Simulation summary

When Cs4Cu2PSb (Amm2, orthorhombic) is calculated with DFT (PBEsol), the ΔH_f is -0.31 eV per atom. We ran r2SCAN meta-GGA on In3Ga2PAs4 (Cm, monoclinic) and found that its ΔH_f is -0.41 eV per atom. We ran BLYP on Mo2RuCo (P4/mmm, tetragonal) (remark: doubtful: it includes the strain energy of another functional's geometry) and found that its ΔH_f is 0.07 eV per atom. We ran TM on K4SnPb3Br12 (I4/m, tetragonal) (remark: doubtful: it includes the strain energy of another functional's geometry) and found that its ΔH_f is -1.37 eV per atom. We ran r2SCAN meta-GGA on Li4SiGeS6 (P1) and found that its ΔH_f is -1.14 eV per atom. When CoNiAs (P4/nmm, tetragonal) is calculated with HSE06 hybrid DFT (remark: doubtful: it includes the strain energy of another functional's geometry), the ΔH_f is -0.08 eV per atom. We ran DFT (PBEsol) on LaZr2Si (Cmcm, orthorhombic) and found that its ΔH_f is -0.45 eV per atom. When SrPdSi2 (Cmcm, orthorhombic) is calculated with DFT (PBEsol), the ΔH_f is -0.67 eV per atom.